Simulation summary

O vacancy with added F near the interface of HfO2/SiO2 on Si0.75Ge0.25(001) strained to Si, in amorphous SiO2 on top of Si0.75Ge0.25(001), 0.1 Å away from their boundary, interface 1 by DFT-r2SCAN (remark: one site in one model; shallow levels aren't counted) -> stable defect charge at EF − EV = 0, with EV that of Si0.75Ge0.25 1 e, q(EF = E_CBM), Si0.75Ge0.25 -1 e
vacant Si site near the interface between a SiO2 overlayer and Si0.75Ge0.25(110) constrained to the in-plane lattice of Si, 4.5 Å into Si0.75Ge0.25 from interface 2, local environment 1 Ge + 3 Si by DFT-r2SCAN (remark: one site in one model; shallow levels aren't counted; a broken-symmetry spin state) -> stable defect charge at EF − EV = 0, with EV that of Si0.75Ge0.25 0.00 e, q(EF = E_CBM), Si0.75Ge0.25 -1 e
a Si vacancy near the interface of pseudomorphic Si0.75Ge0.25 on Si(001), 4.8 Å into the Si from interface 1, at a site bonded to 4 Si by DFT-HSE06 (remark: one site in one model; shallow levels aren't counted) -> stable defect charge at EF − EV = 0, with EV that of Si0.75Ge0.25 0.00 e, q(EF = E_CBM), Si0.75Ge0.25 -2 e